With HSE06, we obtain for cubic SbRh$_{3}$ in Pm-3m ((001) in-plane biaxial strain of -1.2%) an average DOS within approximately ±0.2 eV of the Fermi level of 0.252 states/eV per atom, a ⟨v$_{F}$⟩ of 5.057 10⁵ m/s, a strain-induced change in total energy of 5.652 meV/atom and an average in-plane stress (tensile positive) of -5.156 GPa.
With r2SCAN-L, we obtain for C15 Co$_{2}$Nb in Fd-3m (+2% uniaxial strain parallel to [111]) an average DOS within approximately ±0.2 eV of the Fermi level of 1.617 states/eV per atom, a strain-induced change in total energy of 4.792 meV/atom and an axial stress under uniaxial loading (tensile positive) of 6.394 GPa.
With LDA (VWN), we obtain for antiperovskite Sc3InN in Pm-3m an average DOS within approximately ±0.2 eV of the Fermi level of 0.459 states/eV per atom.
With r2SCAN+SOC, we obtain for B2Al3N3P2 in R3m an average DOS within approximately ±0.2 eV of the Fermi level of 0.097 states/eV per atom.
Calculations on tetragonal intermetallic MoNiCu in I4mm with PBEsol yield an average DOS within approximately ±0.2 eV of the Fermi level of 0.669 states/eV per atom, a ⟨v$_{F}$⟩ of 4.498 10⁵ m/s, a polycrystalline shear modulus in the Voigt-Reuss-Hill approximation of 98.23 GPa, an E$_{VRH}$ of 257.1 GPa, a single-crystal elastic constant C11 of 377.0 GPa and a single-crystal elastic constant C12 of 136.2 GPa.
With PBEsol, we obtain for tetragonal Y$_{2}$PBi in P4/nmm an average DOS within approximately ±0.2 eV of the Fermi level of 0.244 states/eV per atom.
With WC, we obtain for Cr3Si-type RhNb$_{3}$ an average DOS within approximately ±0.2 eV of the Fermi level of 0.790 states/eV per atom.
Calculations on L11 CuPt in R-3m ((11-20) in-plane biaxial strain of +4.5%) with optB88-vdW yield an average DOS within approximately ±0.2 eV of the Fermi level of 0.492 states/eV per atom, a ⟨v$_{F}$⟩ of 6.900 10⁵ m/s, a strain-induced change in total energy of 54.32 meV/atom and an average in-plane stress (tensile positive) of 12.71 GPa.
Calculations on LaNiGe in P-6m2 with HISS+SOC yield an average DOS within approximately ±0.2 eV of the Fermi level of 0.529 states/eV per atom and a ⟨v$_{F}$⟩ of 5.023 10⁵ m/s.
With PBEsol, we obtain for monoclinic Ca$_{2}$O$_{5}$I in C2 an average DOS within approximately ±0.2 eV of the Fermi level of 0.327 states/eV per atom.
With PBEsol, we obtain for tetragonal cobalt gallium germanide (Co$_{4}$Ga$_{3}$Ge) in P4/mmm (+0.5% uniaxial strain parallel to [110]) an average DOS within approximately ±0.2 eV of the Fermi level of 0.547 states/eV per atom, an electron spin polarization in an energy window around E$_{F}$ of 35.21 %, a largest local spin magnetic moment μ$_{spin}$ of 0.578 μ_B, a strain-induced change in total energy of 0.122 meV/atom and an axial stress under uniaxial loading (tensile positive) of 0.911 GPa.
Calculations on cubic RuHfK₂O₆ in Fm3̄m (on the lattice of K2NbRuO6) with TPSS (remark: doubtful: a missing or small moment may come from starting with too little spin, or none) yield an average DOS within approximately ±0.2 eV of the Fermi level of 0.496 states/eV per atom.
With LDA, we obtain for hexagonal intermetallic Mg$_{5}$Pd in P-62m an average DOS within approximately ±0.2 eV of the Fermi level of 0.370 states/eV per atom.
Calculations on HfMo2VC4 in P4/mmm with r2SCAN+SOC yield an average DOS within approximately ±0.2 eV of the Fermi level of 0.459 states/eV per atom.
Calculations on tetragonal lutetium scandium indium oxide (Lu$_{2}$ScInO) in P4/mmm with PBEsol yield an average DOS within approximately ±0.2 eV of the Fermi level of 0.653 states/eV per atom, a polycrystalline shear modulus in the Voigt-Reuss-Hill approximation of 55.17 GPa, an E$_{VRH}$ of 139.8 GPa, a single-crystal elastic constant C11 of 180.3 GPa, a single-crystal elastic constant C12 of 51.39 GPa and a single-crystal elastic constant C13 of 68.79 GPa.
With SCAN, we obtain for alpha-Ti$_{3}$Au an average DOS within approximately ±0.2 eV of the Fermi level of 1.408 states/eV per atom and a ⟨v$_{F}$⟩ of 2.060 10⁵ m/s.
Calculations on rhombohedral intermetallic SrIrZn$_{2}$ in R3m ((0001) in-plane biaxial strain of -3%) with HSE12s yield an average DOS within approximately ±0.2 eV of the Fermi level of 0.298 states/eV per atom, a ⟨v$_{F}$⟩ of 5.503 10⁵ m/s, a strain-induced change in total energy of 28.11 meV/atom and an average in-plane stress (tensile positive) of -6.763 GPa.
Calculations on trigonal titanium platinum selenide (TiPt$_{2}$Se$_{6}$) in P-3m1 (under 4 GPa pressure) with r2SCAN+D3(BJ) yield an average DOS within approximately ±0.2 eV of the Fermi level of 0.234 states/eV per atom.
With vdW-DF-cx, we obtain for hexagonal intermetallic BaPtZn in P6$_{3}$/mmc an average DOS within approximately ±0.2 eV of the Fermi level of 0.443 states/eV per atom.
Calculations on Y4PAsBi2 in P2/m (on the lattice of Sc4PAsBi2) with BEEF-vdW yield an average DOS within approximately ±0.2 eV of the Fermi level of 0.237 states/eV per atom.
Calculations on HfZr2Se3Te3 in P3m1 (at 4.5 GPa) with r2SCAN+D3(BJ) yield an average DOS within approximately ±0.2 eV of the Fermi level of 0.224 states/eV per atom.
With HSE06, we obtain for tetragonal intermetallic MoZn$_{3}$ in P4/mmm an average DOS within approximately ±0.2 eV of the Fermi level of 0.393 states/eV per atom and a ⟨v$_{F}$⟩ of 6.003 10⁵ m/s.
With LDA, we obtain for ScPd4CuGa2 in P4/mmm an average DOS within approximately ±0.2 eV of the Fermi level of 0.495 states/eV per atom.
With HSE12, we obtain for B2 IrAl in Pm-3m an average DOS within approximately ±0.2 eV of the Fermi level of 0.126 states/eV per atom.